First-principles data

| crystal | space group | case | method | remark | result |
|---|---|---|---|---|---|
| diamond cubic silicon | Fd-3m, cubic | S–S defect pair (S(Si)–S(Si)), charge +1, spin 1/2, about D3d symmetry, nucleus: Si with 4 Si at 2.35 to 2.37 Å, 5.91 Å from the atom with the most spin, mean of 12 alike | PBEsol on HSE06 geometries | probably depends on the cell's size; sensitive to the k-mesh | net spin within the atom's Voronoi cell 0.006 electrons |
| lithium and yttrium co-doped zinc blende ZnO, 8.33 at.% Li and 8.33 at.% Y on the cation sublattice | - | fully relaxed, single Zn40Li4Y4O48 SQS | DFT-PBEsol | not checked against measurements | energy above the wurtzite phase 13.8 meV per formula unit |
| amorphous Ga-Zn mixed oxide with a molar Ga-to-Zn ratio of 5:1 | - | Ga atom (bonded to 4 O; 2.93 Å from the defect) at interstitial H (charge -1; as a hydroxyl; nearest metals Ga at 2.4 Å, Ga at 2.5 Å, Ga at 2.9 Å, Ga at 3.0 Å and Ga at 3.2 Å) | LAK on r2SCAN geometries | such values missed their lab check; a learned potential made the glass; metals trap two of the electrons; includes a lasting rearrangement of the glass | quadrupole interaction constant C_Q of the ⁷¹Ga nucleus -22.5 MHz |
| amorphous In-Ga oxide (In:Ga = 2:1) | - | In atom (bonded to 6 O; 3.67 Å from the defect) (the higher in coupling of 2 such) at an O vacancy (charge 0; the missing O was bonded to 2 In and 1 Ga; nearest metals In at 1.6 Å, Ga at 1.7 Å, In at 2.6 Å, In at 3.3 Å and In at 3.6 Å) | LAK on r2SCAN geometries | such values missed their lab check, which had only other elements; a learned potential made the glass | nuclear quadrupole interaction constant C_Q(¹¹⁵In) 420 MHz |
| rutile GeO2 | P42/mnm | Ni on Ge's site, charge -1, spin 1/2, about D2h symmetry, nucleus: O with 2 Ge at 1.81 Å and 1 Ni at 2.00 Å, 2.0 Å from the atom with the most spin, mean of 2 alike | PBEsol on HSE06 geometries | - | a_iso(¹⁷O) -99.3 MHz; anisotropic ¹⁷O hyperfine coupling constant b (A∥ = a + 2b) -12.9 MHz; ¹⁷O quadrupolar coupling constant CQ 7.74 MHz; net spin within the atom's Voronoi cell 0.082 electrons |
| SiO2 (α-cristobalite) (101) with 2.4 (CH3)3SiO– and 2.4 OH per nm² | - | one impact of a neutral 25 eV Ar atom, incident along the normal, aimed at a point 0.1 Å from the highest Si atom, on a line that passes 0.87 Å from H 2.2 Å above the top and 1.28 Å from C 1.2 Å above the top, slab at 0 K, at the moment of the greatest force on the projectile | PBEsol on r2SCAN geometries | not checked against measurements; one trajectory, not a mean | E_pot − E_pot(slab at rest, projectile at ∞) 12.57 eV |
| hydroxylated wurtzite ZnO(10-10), with 3.0 terminal OH, 3.0 bridging OH and 3.0 H2O per nm² | - | Cl atom (in AlCl2; bonded to Al; one of 2 alike) of the adsorbed product of the step O-H* + AlCl3 → O-AlCl2* + HCl, coverage 0.75 per nm² | r2SCAN+rVV10 | the product may have lower forms | interatomic distance between bonded Cl and Al atoms 2.14 Å; perpendicular height above the outermost heavy atom of the adsorbate-free substrate 1.2 Å |
| reaction Rh(Me-amd)(CO)2* + O* → Rh(CO)2* + CH3NC(CH3)(O)NCH3* on Rh(111) precovered with 10.2 O per nm² | - | 1.57 nm² cell, Me-amd: N,N'-dimethylacetamidinate | r2SCAN+rVV10//rev-vdW-DF2 | the same calculation in rev-vdW-DF2 missed its lab check on clean surfaces' barriers; the barrier may be too high, as the path starts above the reactants' lowest state; DFT didn't follow the whole path; the slab's lower magnetic state isn't used | barrier height from the separately adsorbed reactants 5.11 eV |
| amorphous In-Zn mixed oxide with a molar In-to-Zn ratio of 1:5 | - | Zn atom (with a share of the trapped electrons; neighbours O at 1.97, 1.99 and 2.07 Å; nearest metal Zn at 2.51 Å; 1.59 Å from the defect) at an O vacancy (charge 0; the missing O was bonded to 4 Zn; nearest metals Zn at 1.6 Å, Zn at 1.8 Å, Zn at 1.8 Å, Zn at 2.2 Å and Zn at 2.7 Å) | LAK ΔSCF on r2SCAN geometries | not checked against measurements; a learned potential made the glass; it may ionize in a larger cell | Zn 2p chemical shift in binding energy, referenced to the average of all Zn sites in the defect-free film 0.05 eV |
| gaseous AlMe2(NSi2H6) | - | name: (disilylamido)dimethylaluminium | G0W0@ωB97X-D3(BJ)//ωB97X-D3(BJ) | not checked against measurements | IE of occupied level 8, numbered from the top with degenerate levels merged 13.3 eV; IE of occupied level 9, numbered from the top with degenerate levels merged 14.0 eV; IE of occupied level 10, numbered from the top with degenerate levels merged 14.6 eV; IE of occupied level 11, numbered from the top with degenerate levels merged 17.3 eV; IE of occupied level 12, numbered from the top with degenerate levels merged 18.2 eV; IE of occupied level 13, numbered from the top with degenerate levels merged 22.0 eV |
| niobium monocarbide | Fm-3m, cubic | Na in an interstitial position (Na(i)) | DFT-r2SCAN | not checked against measurements; it pushes an atom of C off its site | E_sol(Na) vs. bulk Na 9.35 eV |
| amorphous In-Ga mixed oxide with a molar In-to-Ga ratio of 1:1 | - | O atom (bonded to 1 In and 2 Ga at 1.86 to 2.05 Å), non-defective cell, melt-quench realization 5 | DFT-r2SCAN | such values missed their lab check; a learned potential made the glass | ¹⁷O NMR quadrupolar coupling parameter C_Q 4.10 MHz; ηQ 0.55 |
| amorphous In-Zn mixed oxide with a molar In-to-Zn ratio of 5:1 | - | O atom (bonded to 3 In and 1 Zn; 3.68 Å from the defect) at interstitial H (charge -1; as a hydroxyl; nearest metals In at 2.6 Å, In at 3.0 Å, In at 3.0 Å, In at 3.3 Å and In at 3.3 Å) | HSE06 on r2SCAN geometries | such values missed their lab check; a learned potential made the glass; the structure isn't a minimum in HSE06; it may ionize in a larger cell; metals trap two of the electrons, and in HSE06 such forms are almost never as stable as charge +1; includes a lasting rearrangement of the glass | ¹⁷O NMR quadrupolar coupling parameter C_Q -3.10 MHz |
| bixbyite indium(III) oxide | Ia-3, cubic | As dopant on an O site (As(O)), q = +3, As displaced from the lattice site on relaxation, similar to a vacancy–interstitial complex, without phonon–carrier scattering | r2SCAN + T-matrix and Boltzmann transport | this method missed its lab check on dopants that give free carriers; the defect's scattering is probably a little low | kL (300 K, defect conc. 1e17 cm⁻³) 13.4 W m⁻¹ K⁻¹; lattice thermal conductivity κL (300 K, 1e18 defects/cm³) 13.2 W m⁻¹ K⁻¹; kL (300 K, defect conc. 1e19 cm⁻³) 11.9 W m⁻¹ K⁻¹; lattice heat conductivity for 1 × 10²⁰ defects per cubic centimetre at 300 K 7.57 W m⁻¹ K⁻¹ |
| beryllium- and tin-codoped wurtzite AlN, with 12.5% and 12.5% of cation sites occupied, respectively | - | zero external stress, single Al36Be6Sn6N48 SQS cell, lowest-lying free (unconstrained) switching path found, 48-f.u. cell | DFT-PBEsol | not checked against measurements | energy barrier to polarisation reversal, ΔEb 72.4 meV per formula unit |
| amorphous In-Ga mixed oxide with a molar In-to-Ga ratio of 1:5 | - | O atom (neighbours Ga at 1.80 Å (which has 6 O), Ga at 1.82 Å (4 O)), no defects, quench #5, broadening = 1 eV, energy calibrated to expt. ZnO peak | r2SCAN with half a core hole | not checked against measurements; a learned potential made the glass | O K-edge XANES peak height (absolute cross section, peak 1 of 4) 1.06 Mb; oxygen K-edge photoabsorption cross section at peak 2 of 4 1.10 Mb; σ_abs at the 3rd of 4 O K-edge peaks 0.63 Mb; O K-edge absorption cross section at the 4th of 4 peaks 0.50 Mb |
| zinc-blende SiGe | - | vacancy–Ga defect pair (Vac(Ge)–Ga(Si)), alloy with ordered site occupancy, spin-only moment 1 μ_B at charge state 0, 2 μ_B at charge state -1 | DFT-HSE06 | the same atoms are lower as another defect; the spin is unsure | (0/-1) CTL above the VBM 0.43 eV; (0/-1) CTL below the CBM 0.67 eV |
| clean Al(111) | - | O atom (in C12H10Co2O6; bonded to C; one of 4 alike) of reacted dicobalt hexacarbonyl tert-butylacetylene (rearranged), coverage = 0.91/nm2 | r2SCAN ΔSCF on r2SCAN+rVV10 geometries | not checked against measurements; other products may be lower | ΔEB(O 1s) + Φ(adsorbate-free surface), relative to gaseous Co2(CO)6(HC≡CtBu), O bonded to C -2.51 eV; initial-state part of the O 1s shift (relative to O bonded to C in gaseous CCTBA, after adding the adsorbate-free surface's work function) -0.55 eV; final-state (screening) part of the O 1s shift (relative to O bonded to C in gaseous CCTBA, after adding the adsorbate-free surface's work function) -1.96 eV |
| diamond-cubic germanium | Fd-3m, cubic | F–vacancy defect pair (F(i)–Vac(Ge)), minimum-energy configuration at every charge state | DD-r2SCAN | the spin is unsure | (0/-1) CTL above the VBM 0.24 eV; pressure derivative of the (0/-1) level position above the valence-band maximum 9 meV/GPa; shift per unit pressure of the (0/-1) trap depth measured from the conduction band edge, EC − ET 39 meV/GPa |
| β-gallium(III) oxide | - | Ba dopant on a Ga site (Ba(Ga)), orientational average, q = -1 defects at 1x10^20 cm^-3 on fourfold (tetrahedral) Ga sites, ignoring scattering from mobile carriers | PBEsol (partly with r2SCAN force constants) + T-matrix and Boltzmann transport | the same calculation in r2SCAN missed its lab check on dopants that give free carriers; the defect's scattering is probably a little low | LTC at 300 K with the defect modelled solely by changes in interatomic force constants 10.7 W m⁻¹ K⁻¹ |
| triniobium aluminide | Pm-3n, cubic | substrate-free layer, 1.09 nm thick, parallel to the (111) plane, 15-atomic-layer slab with two Al-terminated surfaces | DFT-r2SCAN | - | N(EF) 0.803 states/(eV atom) |
| amorphous 3:2:1 indium-gallium-zinc oxide | - | O atom (neighbours Ga at 1.91 Å (which has 5 O), Zn at 1.97 Å (4 O), Ga at 1.98 Å (4 O), In at 2.23 Å (6 O); 2.34 Å from the defect) at an O vacancy (charge 0; the missing O was bonded to 1 In, 2 Ga and 1 Zn; nearest metals In at 1.6 Å, Ga at 1.6 Å, Ga at 2.7 Å, Zn at 3.1 Å and Ga at 3.2 Å) | DFT-r2SCAN | not checked against measurements; a learned potential made the glass; the structure isn't a minimum in HSE06; with the core hole its sign may differ | initial-state chemical shift of the O 1s binding energy from its mean in the defect-free film 0.40 eV; defect-induced initial-state shift in the O 1s binding energy of the same atom 0.33 eV |
| N2O(ads) → NO(ads) + N(ads) on Me-amd-precovered (2.5 nm⁻²) Ir(111) | - | 1.61 nm² cell, Me-amd: N,N'-dimethylacetamidinate | RPBE//rev-vdW-DF2 | not checked against measurements | ΔE_rxn (species adsorbed separately) -1.28 eV |
| gaseous MoO2(Me-amd) | - | name: (N,N'-dimethylacetamidinato)dioxomolybdenum | G0W0@ωB97X-D3(BJ)//ωB97X-D3(BJ) | not checked against measurements | IE of occupied level 25, numbered from the top with degenerate levels merged 27.5 eV; IE of occupied level 26, numbered from the top with degenerate levels merged 30.2 eV |